Computed values

r2SCAN run on Li2BaSbP [I4mm] finished: formation energy = -0.9 eV per atom